Simulation summary

| crystal | symmetry | method | visible light transmittance of a 10 nm film [%] |
|---|---|---|---|
| tantalum selenide (TaSe$_2$) | R-3m, #166 | r2SCAN+rVV10 | 60 |
| lithium calcium platinum silicide (LiCaPt$_2$Si$_2$) | P-3m1, #164 | r2SCAN | 37 |
| lithium platinum hydride (Li$_2$PtH$_2$) | Immm, #71 | r2SCAN | 61 |
| gold antimonide (AuSb) | Cmcm, #63 | r2SCAN+rVV10 | 22 |
| YbPt$_3$Ga$_2$ intermetallic | P6/mmm, #191 | r2SCAN | 28 |
| orthorhombic PrTe₂Se | Cmcm, no. 63 | r2SCAN+rVV10 | 55 |
| NiAs-type PtSn | P63/mmc | r2SCAN | 29 |
| silver telluride (Ag$_2$Te$_3$) | Immm, #71 | r2SCAN+rVV10 | 49 |
| neodymium telluride (Nd$_2$Te$_5$) | Cmcm, #63 | r2SCAN+rVV10 | 59 |
| AcSbS | P4/nmm, #129 | r2SCAN+rVV10 | 59 |
| KLiSn intermetallic | I4/mmm, #139 | r2SCAN | 66 |
| Sr$_2$RhIr intermetallic | Amm2, #38 | r2SCAN | 35 |
| MgPt$_3$Ga$_2$ intermetallic | P6/mmm, #191 | r2SCAN | 30 |
| Ca$_2$NiIr$_2$ intermetallic | Immm, #71 | r2SCAN | 30 |
| lithium calcium tin nitride (LiCaSnN) | I4mm, #107 | r2SCAN | 58 |
| Na3PtH4 | Cmcm | r2SCAN | 78 |
| TmAsS | Pnma | r2SCAN | 39 |
| calcium nickel rhodium nitride (Ca$_2$NiRhN$_2$) | Pmmm, #47 | r2SCAN | 51 |
| YAsS | P4/nmm, #129 | r2SCAN | 57 |
| strontium antimonide (SrSb) | P6$_3$/mmc, #194 | r2SCAN+rVV10 | 56 |
| BaPt$_2$Cu intermetallic | R-3m, #166 | r2SCAN | 41 |
| magnesium zirconium niobium nitride (Mg$_2$ZrNb$_3$N$_6$) | C2/m, #12 | r2SCAN | 45 |
| calcium iridium carbide (Ca$_3$Ir$_2$C) | C2/c, #15 | r2SCAN | 40 |
| Ca2SbAs2 | P4/mbm | r2SCAN+rVV10 | 40 |
| GdSiI | P-3m1, #164 | r2SCAN+rVV10 | 56 |
| strontium rhodium nitride (SrRhN) | P4$_2$/mmc, #131 | r2SCAN | 54 |
| Ag$_2$Sb$_3$Te$_3$Se$_2$ | I4/mmm, #139 | r2SCAN+rVV10 | 23 |
| YIrH5 | Immm | r2SCAN | 69 |
| strontium gold oxide (Sr$_2$AuO$_3$) | Immm, #71 | r2SCAN | 82 |
| LiTeI4 | Cccm | r2SCAN+rVV10 | 56 |
| strontium copper silicide (SrCuSi) | P6$_3$/mmc, #194 | r2SCAN | 38 |
| strontium silver bismuth antimonide (Sr$_2$Ag$_4$BiSb$_3$) | P-4m2, #115 | r2SCAN+rVV10 | 38 |